Simulation summary

Task: estimate the r²SCAN+rVV10 result for cubic thallium hexachlorostannate in Fm-3m.
Answer: bulk elastic modulus 23 GPa

Q: What does DFT (r2SCAN) give for tetragonal Cu2 Ga1 In1 Pd2 Zr2 in P-4m2?
A: The ρλ product along the least favorable axis is 20.4 ×10⁻¹⁶ Ω m².